{"formula": "monoclinic ZrO2", "sg": "P21/c", "case": "Ti on Zr's site next to a vacancy of O, charge +1, spin 1/2, on the O site with 3 Zr at a mean 2.09 Å, about C1 symmetry, nucleus: Zr with 6 O at 2.00 to 2.25 Å, 3.59 Å from the atom with the most spin", "xc": "PBEsol on HSE06 geometries", "remark": "hardly checked against measurements for such a metal; the isotropic part lacks core polarization", "⁹¹Zr anisotropic hyperfine coupling constant b (A∥ = a + 2b) [MHz]": -2.31}